When a (100)-oriented antiperovskite Sr₃GeO surface in Pnma (14.2-Å-thick slab) is calculated with HSE06 hybrid DFT, the specific surface energy is 0.59 J/m².
As measured, ZnS (P63mc) has a band gap of 3.91 eV (2H, 2 K, gap at Gamma). When wurtzite ZnS in P63mc is calculated with DD-RSH-CAM, the calculated widest gap in the density of states around EF is 4.242 eV and the calculated energy separation between the highest filled and lowest empty states is 4.242 eV.
We ran DFT (PBEsol) on CuPt₇Ni in Imm2 and found that its DOS near EF (about ±0.4 eV) is 1.476 states/eV per atom and its Ni₈Cu–Pt₈Cu mixing energy (I4/mmm endmembers as reference) is -2.571 meV per atom.
We ran r2SCAN meta-GGA on a (001)-oriented BiIn₂Te surface in Cmcm (6.1-Å-thick slab) (remark: doubtful) and found that its DOS near EF (about ±0.2 eV) is 0.367 states/eV per atom.
We ran r2SCAN meta-GGA on a (001)-oriented Ni₂Mn surface in I4₁/amd (16.2-Å-thick slab) and found that its DOS near EF (about ±0.2 eV) is 0.595 states/eV per atom, its spin polarization ratio near the Fermi energy is -50.31 % and its maximum spin magnetic moment on a single atom is 3.959 μ_B.
We ran HSE06 hybrid DFT on FeMn₂ in C2/m and found that its calculated energy gap is 0.00 eV.
We ran TASK on a neutral Ti vacancy in Zr3Ti3GeSi2 in P31m (27-atom cell) and found that its DOS near EF (about ±0.4 eV) is 0.699 states/eV per atom.
We ran HSE03 on a (010)-oriented Pd₃Rb₂S₄ surface in Fddd (8.0-Å-thick slab) and found that its work function φ is 4.59 eV.
When a P dopant on a N site (P_N) (site 7 of 7) in W₆V₂CN₇ in P3m1 (doped with 14.3% phosphorus) is calculated with HISS, the DOS near EF (about ±0.4 eV) is 0.302 states/eV per atom.
When Mg4SeSTe2 in I-4 is calculated with DFT (PBEsol), the average electronic part of the relative permittivity is 5.156, the long-wavelength refractive index n∞ averaged over polarisation directions is 2.271 and the birefringence Δn (ne − no) is 0.008.
We ran HSE06 hybrid DFT on neutral Pt on the Ge site (PtGe) in PdPt₅Ge₂Si in Cm (supercell of 27 atoms) and found that its DOS near EF (about ±0.4 eV) is 0.303 states/eV per atom.
We ran HSE12s on neutral Ni on the Se site (Ni_Se) in NiSe₂V₂O₁₀ in P1̄ (supercell of 30 atoms) and found that its calculated widest gap in the density of states around EF is 1.403 eV, its calculated energy separation between the highest filled and lowest empty states is 1.403 eV, its net spin magnetic moment per cell is 4 μ_B and its maximum spin magnetic moment on a single atom is 1.776 μ_B.